| Compound | Symmetry | Method | Mean hole effective mass mh* [m_0] |
|---|---|---|---|
| AsGaOSr | P63mc, no. 186 | r²SCAN, averaged at 300 K, over all directions | 0.55 |
| O3SeSr | P21/m, no. 11 | r²SCAN, averaged at 300 K, over all directions | 2.25 |
| NaAlO2 | Pna21 | r²SCAN+rVV10, averaged at 300 K | 4.74 |
| Al2Se3 | Cc, no. 9 | r²SCAN, averaged at 300 K, over all directions | 1.41 |
| Cu3O19Ta7 | P63/m, no. 176 | r²SCAN, averaged at 300 K, over all directions | 3.90 |
| ZnAl2Se2S2 | C2 | r²SCAN, averaged at 300 K, over all directions | 1.13 |
| layered hexagonal MgMoN2 | - | r²SCAN, averaged at 300 K, over all directions | 0.44 |
| Cu2AlBSe4 | I-4 | r²SCAN, averaged at 300 K, over all directions | 0.88 |
| CaO7Si2Zr | C2, no. 5 | r²SCAN+rVV10, averaged at 300 K | 3.73 |
| MgZn2Te3 | Cc | r²SCAN+rVV10, averaged at 300 K | 0.62 |
| wurtzite-stannite CdGeLi2S4 | - | r²SCAN+rVV10, averaged at 300 K | 1.55 |
| CoH6Nd | R-3m, no. 166 | r²SCAN+rVV10, averaged at 300 K | 6.98 |
| Ca4O5Zn | C2/m, no. 12 | r²SCAN, averaged at 300 K, over all directions | 2.74 |
| BiO2 | C2/c, no. 15 | r²SCAN, averaged at 300 K, over all directions | 3.08 |
| CaGeO3 wollastonite | P-1 | r²SCAN, averaged at 300 K, over all directions | 12.53 |
| BaO3Th | Pm-3m, no. 221 | r²SCAN, averaged at 300 K, over all directions | 0.73 |